Simulation summary

Task: estimate the ωB97M-V/SMD//B3LYP-D4 result for the MoO2(OH)-OMoO2OH cluster model of MoO3 at the fourth transition state of its aqueous Mo-O bond cleavage by HF2⁻ (2 further explicit waters, etchant at 1 mol/L, a path on which the metal first binds the new group; at this point: Mo-O breaks).
Answer: intrinsic atomic orbital charge on the central Mo 2.00 e and intrinsic atomic orbital charge on the leaving O -0.85 e